[DFT-r2SCAN] scandium copper silicide (Sc2CuSi) (No. 11): cell volume per atom = 18.1 A^3/atom
[r2SCAN+rVV10] lithium yttrium selenide (LiY5Se8) (No. 216): conduction-band effective mass = 0.54 m_e
[r2SCAN+rVV10] Na2KAsS4 (No. 121): conduction-band effective mass = 0.76 m_e
[DFT-r2SCAN] DyCuSn (P63/mmc): small-sphere absorption in water over the 400–700 nm range = 20 μm²/μm³, small-sphere absorption in water over the 700–1350 nm range = 4.6 μm²/μm³
[DFT-r2SCAN] Mg2PtGa8 intermetallic (No. 123): K0 = 70 GPa
[DFT-r2SCAN] FePd15Sn4 intermetallic (No. 123): Bader volume averaged over Fe sites = 11.0 Å^3, Bader volume averaged over Pd sites = 16.1 Å^3, Bader volume averaged over Sn sites = 15.5 Å^3
[DFT-r2SCAN] CsK2Ga9 intermetallic (No. 119): formation enthalpy = -0.22 eV/atom
[DFT-r2SCAN] nickel zinc silicide (NiZnSi) (No. 129): unscreened Drude plasma frequency ħω_p = 6.58 eV, smallest eigenvalue of the unscreened plasma frequency tensor = 6.33 eV, energy of the lowest plasmon mode = 17.42 eV, localised surface plasmon Q factor (−ε1/ε2) for 633 nm light = 0.37, fraction of incident sunlight absorbed by an opaque specimen = 36 %, daylight transmittance of a 10 nm film = 35 %
[DFT-r2SCAN] calcium rhodium palladium arsenide (Ca2Rh3PdAs4) (No. 115): hyperbolic bandwidth = 0.00 eV, mean imaginary part of the interband dielectric function from 800 to 2500 nm = 35
[DFT-r2SCAN] Sc5In intermetallic (No. 38): calculated band gap Eg = 0.00 eV
[DFT-r2SCAN] NaNpS2 (R-3m): nearest-neighbour Np–S distance = 2.83 Å, nearest-neighbour Na–S distance = 2.95 Å
[r2SCAN+rVV10] HgAlTeI (P3m1): Bader volume averaged over Hg sites = 41.5 Å^3, Bader volume averaged over Al sites = 8.1 Å^3, Bader volume averaged over Te sites = 45.5 Å^3, Bader volume averaged over I sites = 46.6 Å^3
[DFT-r2SCAN] BaPt2Sn2 intermetallic (No. 12): real part of the relative permittivity at 633 nm = -5.3, imaginary permittivity ε″ at 633 nm = 15
[DFT-r2SCAN] SrMgP3O2N5 (P21/c): electron effective mass for density of states calculations = 0.69 m_e, Nc at 300 K = 1.4e+19 per cm³, ΔE to next CB = 0.23 eV, hole effective mass = 4.4 m_e, valence-band density-of-states effective mass = 4.1 m_e, valence band effective density of states Nv at 300 K = 2.1e+20 per cm³
[r2SCAN+rVV10] Ag3SiSe4 (I-42m): formation enthalpy = -0.23 eV/atom
[r2SCAN+rVV10] aluminum selenide (AlSe) (No. 12): Bader volume averaged over Al sites = 8.9 Å^3, Bader volume averaged over Se sites = 38.6 Å^3